Computed values

According to r2SCAN+U, BaCaFe4O7 in Cc (remark: without LO-TO splitting) has a maximum zone-center phonon frequency (no LO-TO splitting) of 677 cm^-1.

According to r2SCAN+rVV10, orthorhombic Ba5 Fe4 S11 in Pmn21, No. 31 (remark: without LO-TO splitting) has a maximum zone-center phonon frequency (no LO-TO splitting) of 412 cm^-1.

According to r²SCAN, tetragonal Ge1 Sc5 Te4 in I4/m, No. 87 has a density of states at the Fermi energy including spin-orbit interaction of 0.64 per eV per atom.

At the r²SCAN level, monoclinic Al2 Bi1 In1 S6 in C2/c, No. 15 (remark: without LO-TO splitting) shows a maximum zone-center phonon frequency (no LO-TO splitting) of 463 cm^-1.